Computed values

compound & symmetry & theory & lowest zone-center optical phonon frequency (negative if imaginary) [1/cm] \\
\hline
AgCa$_{2}$GaTe$_{4}$ & #121 & MACE-MPA-0 (machine-learned potential) & 22.61 \\